Calculations on Hf3ZrS8 in C2/m with DFT-LDA (remark: doubtful: the gap is so narrow that the bands may be crossed or inverted) yield a computed minimum direct energy gap of 0.140 eV.

With GW (G0W0 from PBE), we obtain for HfSSe in P3m1, no. 156 (at 2 GPa) a computed minimum direct energy gap of 2.237 eV.

Calculations on Sc2InGa3N6 in Cm with DFT-LDA yield a computed minimum direct energy gap of 1.250 eV.

With DFT-LDA, we obtain for SnPtS4 in P2/m, no. 10 a computed minimum direct energy gap of 1.267 eV.